DFT results

Task: estimate the r2SCAN result for LuSc15Ge16O56 (R-3m).
Answer: density 5.42 g/cm³, energy above competing phases 0 meV/atom and cohesive energy 6.02 eV/atom

Q: What does r2SCAN give for MgNi2O3(O2) (No. 63)?
A: The density is 3.61 g/cm³, the energy above competing phases is 232 meV/atom, the cohesive energy is 4.36 eV/atom and the states at Fermi level is 0.39 per eV per atom.

Task: estimate the r2SCAN+U result for Lu7ZrW8O32 (No. 1).
Answer: density 9.77 g/cm³ and energy above competing phases 23 meV/atom

Task: estimate the r2SCAN result for Zr3As2 (No. 62).
Answer: density 6.96 g/cm³, energy above competing phases -20 meV/atom, cohesive energy 5.76 eV/atom and states at Fermi level 0.52 per eV per atom

Q: What does vdW-DF3-opt2 give for AsTeS2 (No. 1)?
A: The density is 4.16 g/cm³ and the energy above competing phases is 72 meV/atom.

Task: estimate the r2SCAN result for SrInP (P4/nmm).
Answer: density 4.44 g/cm³, energy above competing phases 48 meV/atom, cohesive energy 3.41 eV/atom and states at Fermi level 0.20 per eV per atom

Task: estimate the r2SCAN result for LaFe3Al2 (No. 65).
Answer: density 5.81 g/cm³, energy above competing phases 123 meV/atom, cohesive energy 4.35 eV/atom and states at Fermi level 0.72 per eV per atom

Measurements on InS (orthorhombic, Pnnm) find a density of 5.2 g/cm³ (298 K).
Task: estimate the r2SCAN result for InS (indium monosulfide) (No. 139).
Answer: density 5.46 g/cm³, energy above competing phases 44 meV/atom and cohesive energy 3.34 eV/atom

Task: estimate the HSE06 result for La7Y24GaO48 (No. 148).
Answer: density 5.33 g/cm³ and energy above competing phases 45 meV/atom

Q: What does r2SCAN give for ordered Sr2Ta0.125Nb0.875O3N (No. 38)?
A: The density is 5.47 g/cm³, the energy above competing phases is 0 meV/atom and the cohesive energy is 6.06 eV/atom.

When NiAl2O4 (spinel, Fd-3m) is measured, the density is 4.5 g/cm³ (X-ray density).
Task: estimate the r2SCAN+U result for NiAl2O4 (nickel aluminate) (No. 74).
Answer: density 4.43 g/cm³ and energy above competing phases 61 meV/atom

Q: What does r2SCAN give for ScHfSi2 (No. 38)?
A: The density is 6.68 g/cm³, the energy above competing phases is 17 meV/atom, the cohesive energy is 5.80 eV/atom and the states at Fermi level is 0.37 per eV per atom.

Q: What does PBEsol give for HfNi6Si4 (No. 166)?
A: The density is 8.30 g/cm³, the energy above competing phases is 89 meV/atom and the states at Fermi level is 0.80 per eV per atom.

Q: What does r2SCAN give for CaAg11V12F72 (No. 12)?
A: The density is 3.76 g/cm³, the energy above competing phases is 13 meV/atom, the cohesive energy is 4.22 eV/atom and the states at Fermi level is 0.21 per eV per atom.

Task: estimate the r2SCAN result for Ta2Rh5Ga (Pbam).
Answer: density 13.50 g/cm³, energy above competing phases -31 meV/atom, cohesive energy 6.46 eV/atom and states at Fermi level 0.13 per eV per atom

Q: What does r2SCAN+rVV10 give for CdSnAsP (No. 24)?
A: The density is 5.27 g/cm³, the energy above competing phases is 4 meV/atom and the cohesive energy is 3.02 eV/atom.

Q: What does r2SCAN+rVV10 give for MgTeO4 (No. 13)?
A: The density is 5.48 g/cm³, the energy above competing phases is -56 meV/atom and the cohesive energy is 4.46 eV/atom.

In the lab, MoTe2 (P63/mmc) shows a density of 7.7 g/cm³.
Task: estimate the rev-vdW-DF2 result for MoTe2 (molybdenum ditelluride) (No. 187).
Answer: density 7.54 g/cm³ and energy above competing phases 9 meV/atom

Q: What does r2SCAN+rVV10 give for VCr2C2 (No. 63)?
A: The density is 6.24 g/cm³, the energy above competing phases is 82 meV/atom, the cohesive energy is 5.76 eV/atom and the states at Fermi level is 0.61 per eV per atom.

Task: estimate the r2SCAN result for Na2PdS2 (No. 36).
Answer: density 3.63 g/cm³, energy above competing phases -25 meV/atom and cohesive energy 3.43 eV/atom

In experiments on NaBeSb (P63/mmc), the density is 3.71 g/cm³ (Ni2In type, directly measured density).
Task: estimate the r2SCAN result for NaBeSb (P63/mmc).
Answer: density 3.68 g/cm³, energy above competing phases 3 meV/atom and cohesive energy 2.78 eV/atom

Task: estimate the r2SCAN result for beta-BaZn2As2.
Answer: density 6.02 g/cm³, energy above competing phases 28 meV/atom, cohesive energy 2.96 eV/atom and states at Fermi level 0.01 per eV per atom

Q: What does r2SCAN+rVV10 give for Sc4GeTe4 (No. 12)?
A: The density is 5.30 g/cm³, the energy above competing phases is 3 meV/atom, the cohesive energy is 4.78 eV/atom and the states at Fermi level is 0.09 per eV per atom.

Task: estimate the r2SCAN+rVV10 result for Na2Pb2S3 (No. 164).
Answer: density 5.33 g/cm³, energy above competing phases 111 meV/atom and cohesive energy 3.34 eV/atom

Q: What does r2SCAN+rVV10 give for NdCuOTe (No. 129)?
A: The density is 7.47 g/cm³ and the energy above competing phases is 19 meV/atom.

Q: What does r2SCAN+rVV10 give for InSbS2 (No. 166)?
A: The density is 5.08 g/cm³, the energy above competing phases is 107 meV/atom, the cohesive energy is 3.35 eV/atom and the states at Fermi level is 0.15 per eV per atom.

Q: What does r2SCAN give for Sr2RhO4 (distrontium rhodate) (No. 142)?
A: The density is 5.93 g/cm³, the energy above competing phases is -17 meV/atom, the cohesive energy is 5.13 eV/atom and the states at Fermi level is 0.37 per eV per atom.

Q: What does r2SCAN+rVV10 give for Rb2Te5 (C2/m)?
A: The density is 4.94 g/cm³, the energy above competing phases is -19 meV/atom and the cohesive energy is 2.67 eV/atom.

Q: What does r2SCAN+rVV10 give for Sr8Sb5I (No. 82)?
A: The density is 4.79 g/cm³, the energy above competing phases is -31 meV/atom and the cohesive energy is 3.59 eV/atom.

Task: estimate the r2SCAN result for Zn2GaO2N (Cmc21).
Answer: density 5.83 g/cm³, energy above competing phases 5 meV/atom and cohesive energy 3.99 eV/atom

Task: estimate the r2SCAN+rVV10 result for ordered Ba0.5Ca0.5TiO3 (No. 38).
Answer: density 5.06 g/cm³, energy above competing phases 35 meV/atom and cohesive energy 6.60 eV/atom

Q: What does r2SCAN+rVV10 give for Sc4SbTe4 (I4/m)?
A: The density is 5.44 g/cm³, the energy above competing phases is 79 meV/atom, the cohesive energy is 4.60 eV/atom and the states at Fermi level is 0.33 per eV per atom.